First-principles data

At the DFT-LDA level, Ba3SrO4 [Pm-3m] (+4.5% shear, axes [110] and [001]) shows a calculated Eg^dir of 1.782 eV.
At the r2SCAN meta-GGA level, orthorhombic InVO4 (+1.5% shear, axes [010] and [001]) shows a calculated Eg^dir of 3.598 eV.
At the MS2 level, Pb3Zr2HfO9 [P3m1] shows a calculated Eg^dir of 3.151 eV.
At the HSE06 hybrid DFT level, Al2SSe2 [I4_1md] (lattice fixed to that of Ga2SSe2) shows a calculated Eg^dir of 3.628 eV.
At the HSE06 hybrid DFT level, Sc2InN3 [C2/m] shows a calculated Eg^dir of 2.144 eV.
At the r2SCAN+D4 level, ZnPSe2S [P-1] shows a calculated Eg^dir of 2.235 eV.
At the HSE06 hybrid DFT level, Cd2HgS3 [P-4m2] shows a calculated Eg^dir of 1.474 eV.
At the HSE06 hybrid DFT level, RbAgTe [P6_3/mmc] shows a calculated Eg^dir of 1.282 eV.
According to r2SCANh, Cd5SSe4 [R3m] has a calculated Eg^dir of 1.597 eV.
According to r2SCANh, InPSSe3 [P1] has a calculated Eg^dir of 2.984 eV.
According to LMBJ, KYSSe [R3m] has a calculated Eg^dir of 3.630 eV.
According to GW (G₀W₀@HSE06), B3NP2 [Imm2] (+3.6% strain applied along the [001] axis) has a calculated Eg^dir of 2.344 eV.
According to DFT-LDA, TiSi3C4 [P3m1] (+2.4% uniaxial strain along [0001]) has a calculated Eg^dir of 1.199 eV.
At the B3LYP level, SrMg2P2O8 [R-3] shows a calculated Eg^dir of 7.806 eV.
At the rVV10 level, InSbS3 [C2/m] shows a calculated Eg^dir of 1.106 eV.
According to B3PW91, Hg2Cd4SeTe5 [P3m1] (on the lattice of Hg2Zn4SeTe5) has a calculated Eg^dir of 0.885 eV.
At the SCAN0 level, SrPbTeO6 [P312] shows a calculated Eg^dir of 4.377 eV.
According to HISS+SOC, TiZr3SSe7 [P3m1] (biaxially strained by -0.5% in the (0001) plane) has a calculated Eg^dir of 1.031 eV.
At the r2SCAN meta-GGA level, half-Heusler ZrIrAs shows a calculated Eg^dir of 0.647 eV.
According to M06-HF, NaRbBi2S4 [C2] has a calculated Eg^dir of 6.846 eV.
At the evGW0@r2SCAN level, Cs2RbScF6 [Fm-3m] shows a calculated Eg^dir of 10.61 eV.
According to HSEsol, HfSn3S3Se5 [P3m1] (uniaxial ε_[11-20] = +1.5%, ε⊥ = 0) has a calculated Eg^dir of 1.497 eV.
At the PBE0 level, W2SO5 [P4mm] ((110) biaxial strain, ε∥ = +1.5%, ε⊥ = 0) shows a calculated Eg^dir of 2.583 eV.
At the DFT (PBEsol) level, In2Al3As2Sb3 [R3m] shows a calculated Eg^dir of 0.230 eV.